diamond-cubic Ge [Fd-3m], (111) surface, 6.7 Å film, hydrogen-capped | PBE | electron affinity: 4.10 eV